DFT results

crystal, space group, system, method, remark, result
AuLi2Sb, F-43m, r2SCAN-relaxed structure, DFT (PBEsol), the lattice has imaginary phonons at 295 K in one or more functionals, "product of bulk resistivity and electron mean free path, ρ₀λ, for constant mean free path 58.0 ×10⁻¹⁶ Ω m²"
Cu3P, P63cm, r2SCAN-relaxed structure, LAK, -, "product of bulk resistivity and electron mean free path for current along a, with constant mean free path 69.2 ×10⁻¹⁶ Ω m²; ρ₀λ product along c (constant mean free path approximation) 83.4 ×10⁻¹⁶ Ω m²; resistivity-mean free path product ρλ in the constant-λ approximation (from the orientationally averaged conductivity) 73.4 ×10⁻¹⁶ Ω m²"
Re2Y, P63/mmc, r2SCAN-relaxed structure, DFT (PBEsol), -, "product of bulk resistivity and electron mean free path for current along a, with constant mean free path 14.6 ×10⁻¹⁶ Ω m²; ρ₀λ product along c (constant mean free path approximation) 10.9 ×10⁻¹⁶ Ω m²; resistivity-mean free path product ρλ in the constant-λ approximation (from the orientationally averaged conductivity) 13.1 ×10⁻¹⁶ Ω m²"
Ag4Sc, I4/m, r2SCAN-relaxed structure, hybrid DFT (HSE06), -, "product of bulk resistivity and electron mean free path for current along a, with constant mean free path 16.3 ×10⁻¹⁶ Ω m²; ρ₀λ product along c (constant mean free path approximation) 15.1 ×10⁻¹⁶ Ω m²; resistivity-mean free path product ρλ in the constant-λ approximation (from the orientationally averaged conductivity) 15.9 ×10⁻¹⁶ Ω m²"
B2 AlIr, Pm-3m, -, r2SCAN + SOC, not checked against measurements, "product of bulk resistivity and electron mean free path, ρ₀λ, for constant mean free path 25.4 ×10⁻¹⁶ Ω m²"
GaPdHf, P-62c, r2SCAN-relaxed structure, r2SCAN + SOC, -, "product of bulk resistivity and electron mean free path for current along a, with constant mean free path 99.8 ×10⁻¹⁶ Ω m²; ρ₀λ product along c (constant mean free path approximation) 18.8 ×10⁻¹⁶ Ω m²; resistivity-mean free path product ρλ in the constant-λ approximation (from the orientationally averaged conductivity) 41.0 ×10⁻¹⁶ Ω m²"
tetragonal WSi2, I4/mmm, r2SCAN structure, LAK, -, "product of bulk resistivity and electron mean free path for current along a, with constant mean free path 56.4 ×10⁻¹⁶ Ω m²; ρ₀λ product along c (constant mean free path approximation) 48.8 ×10⁻¹⁶ Ω m²; resistivity-mean free path product ρλ in the constant-λ approximation (from the orientationally averaged conductivity) 53.6 ×10⁻¹⁶ Ω m²"
CsCl-type InY, -, r2SCAN-relaxed structure, r2SCAN + SOC, -, "product of bulk resistivity and electron mean free path, ρ₀λ, for constant mean free path 22.6 ×10⁻¹⁶ Ω m²"
InNb3, Pm-3n, r2SCAN-relaxed structure, DFT (PBEsol), the lattice has imaginary phonons at 295 K in one or more functionals, "product of bulk resistivity and electron mean free path, ρ₀λ, for constant mean free path 8.40 ×10⁻¹⁶ Ω m²"
1T-TiTe2, P-3m1, r2SCAN-relaxed structure, DFT (PBEsol), "without dispersion, so weakly bound layers or chains may lie too far apart; the lattice has imaginary phonons at 295 K in one or more functionals", "product of bulk resistivity and electron mean free path for current along a, with constant mean free path 21.4 ×10⁻¹⁶ Ω m²; ρ₀λ product along c (constant mean free path approximation) 66.7 ×10⁻¹⁶ Ω m²; resistivity-mean free path product ρλ in the constant-λ approximation (from the orientationally averaged conductivity) 27.7 ×10⁻¹⁶ Ω m²"
Rb2LaNb2O7, Cmcm, "r2SCAN structure, axes c < b < a", r2SCAN + SOC, -, "product of bulk resistivity and electron mean free path for current along a, with constant mean free path 363000 ×10⁻¹⁶ Ω m²; resistivity–mean free path product for transport along b, constant-λ approximation 33.7 ×10⁻¹⁶ Ω m²; ρ₀λ product along c (constant mean free path approximation) 32.1 ×10⁻¹⁶ Ω m²; resistivity-mean free path product ρλ in the constant-λ approximation (from the orientationally averaged conductivity) 49.3 ×10⁻¹⁶ Ω m²"
W5Si3, I4/mcm, r2SCAN structure, LAK, -, "product of bulk resistivity and electron mean free path for current along a, with constant mean free path 15.1 ×10⁻¹⁶ Ω m²; ρ₀λ product along c (constant mean free path approximation) 17.5 ×10⁻¹⁶ Ω m²; resistivity-mean free path product ρλ in the constant-λ approximation (from the orientationally averaged conductivity) 15.9 ×10⁻¹⁶ Ω m²"
ZnCu2Zr3, Fd-3m, r2SCAN-relaxed structure, r2SCAN + SOC, -, "product of bulk resistivity and electron mean free path, ρ₀λ, for constant mean free path 18.7 ×10⁻¹⁶ Ω m²"
epsilon-Cu3Sn, Pmmn, with the a axis shorter than b, DFT (r2SCAN), not checked against measurements, "product of bulk resistivity and electron mean free path for current along a, with constant mean free path 9.47 ×10⁻¹⁶ Ω m²; resistivity–mean free path product for transport along b, constant-λ approximation 9.42 ×10⁻¹⁶ Ω m²; ρ₀λ product along c (constant mean free path approximation) 10.2 ×10⁻¹⁶ Ω m²; ρλ averaged over directions at constant λ 9.70 ×10⁻¹⁶ Ω m²"
Ni2MgP, Pnma, "DFT structure at the r2SCAN level, a axis longest and c shortest", DFT (PBEsol), -, "product of bulk resistivity and electron mean free path for current along a, with constant mean free path 38.0 ×10⁻¹⁶ Ω m²; resistivity–mean free path product for transport along b, constant-λ approximation 21.7 ×10⁻¹⁶ Ω m²; ρ₀λ product along c (constant mean free path approximation) 19.2 ×10⁻¹⁶ Ω m²; resistivity-mean free path product ρλ in the constant-λ approximation (from the orientationally averaged conductivity) 24.1 ×10⁻¹⁶ Ω m²"
6R-CaSi2, -, -, hybrid DFT (HSE06), not checked against measurements, "product of bulk resistivity and electron mean free path for current along a, with constant mean free path 41.0 ×10⁻¹⁶ Ω m²; ρ₀λ product along c (constant mean free path approximation) 82.5 ×10⁻¹⁶ Ω m²; ρλ averaged over directions at constant λ 49.3 ×10⁻¹⁶ Ω m²"